DFT-HSE06 run on sinoite (disilicon dinitride oxide), Zn_Si, overall spin moment 3 μB when the defect charge is +1, 2 μB when it is 0, metastable arrangement when it is 0 (remark: the spin is unsure; such values missed their lab check) finished: emission bandwidth at 0 K for electron capture by a center of charge +1 = 0.51 eV
transition-state theory on rev-vdW-DF2//r²SCAN+rVV10 run on clean TiN (100) facet, reaction Mo(C6H6)2 → C12H11Mo* + H* (by C-H scission, on the surface's metal atoms) at a full inhibitor layer of bis(dimethylamino)dimethylsilane (bound by SiMe2(NMe2)2 → SiC4H12N* + C2H6N*; 1.1 per nm²), less one molecule per cell,, cell footprint 1.78 nm², gas pressure set to 10 Pa (remark: not checked against measurements; a structure isn't fully relaxed; assumes that the H is carried off; its electronic state is in doubt; with estimated vibrations) finished: log10(net TOF / s⁻¹) at 150 °C, without competing reactions = -9.1, log10(net TOF / s⁻¹) at 250 °C, without competing reactions = -7.3, log10(net TOF / s⁻¹) at 350 °C, without competing reactions = -6.1